Formula & Symmetry & System & Functional & Remark & Adsorption energy of CO in the RPA [eV] \\
\hline
TiTc & Pm-3m & (001) surface, sites: 2 & RPA, on RPBE's structures & - & -2.85 \\
corundum-type dititanium trioxide & - & (011̄2)-oriented surface, sites: 1 & RPA, on RPBE's structures & - & -0.56 \\
tetragonal Ni-Au compound NiAu₃ & P4/mmm & (001)-oriented surface & RPA, on RPBE's structures & - & -0.22 \\
orthorhombic HfGaGe (hafnium gallium germanide) & Cmcm & (010)-oriented surface & RPA, on RPBE's structures & - & -0.92 \\
monoclinic Ag₂HgGeSe₃S & Cm & (010)-oriented surface, sites: 1 & the study of adsorption in the RPA (on RPBE's orbitals and r2SCAN+rVV10's structures) & - & -0.12 \\
tetragonal Ir₃Ge (iridium germanide) & I4/mcm & (101)-oriented surface & RPA, on RPBE's structures & - & -1.90 \\
trigonal Ti₃O (titanium oxide) & P3̄1c & (0001)-oriented surface & RPA, on RPBE's structures & - & -1.22 \\
hexagonal Zr₂PbC (zirconium lead carbide) & P6₃/mmc & (0001)-oriented surface & RPA, on RPBE's structures & - & -2.36 \\
scheelite-type CaMoO4 & I41/a & (001) surface, sites: 1 & RPA, on RPBE's structures & relaxed again to a volume 8% larger than its try's & -0.32 \\
tetragonal CaNi₄P₃ (calcium nickel phosphide) & P4/mmm & (110)-oriented surface, sites: 1 & RPA, on RPBE's structures & - & -1.36 \\
ZrTa3C4 & I4/mmm & (001) surface, sites: 1 & RPA, on RPBE's structures & - & -0.62 \\
tetragonal Na-Sr-Hg compound NaSrHg & I4/mmm & (001)-oriented surface & RPA, on RPBE's structures & relaxed again to a volume 12% larger than its try's & -0.16 \\
tetragonal Zr-Rh-Au compound ZrRh₂Au & P4/mmm & (111)-oriented surface, sites: 1 & RPA, on RPBE's structures & - & -1.82 \\
hexagonal Hf₃GaC₂ (hafnium gallium carbide) & P6₃/mmc & (0001)-oriented surface & RPA, on RPBE's structures & - & -2.40 \\
trigonal HfTiN (hafnium titanium nitride) & P3̄m1 & (0001)-oriented surface, sites: 2 & RPA, on RPBE's structures & - & -2.41 \\
tetragonal TbRh₂Ge₂ (terbium rhodium germanide) & I4/mmm & (001)-oriented surface & RPA, on RPBE's structures & - & -0.72 \\
VNi2Ir & P4/mmm & (111) surface & RPA, on RPBE's structures & - & -1.40 \\
tetragonal SrAcCrO₄ (strontium actinium chromium oxide) & I4mm & (110)-oriented surface, sites: 1 & the study of adsorption in the RPA (on RPBE's orbitals and r2SCAN's structures) & - & -0.33 \\
hexagonal Ca₃Ag₃SiP₂ & P6̄2m & (101̄1)-oriented surface & RPA, on RPBE's structures & - & -0.93 \\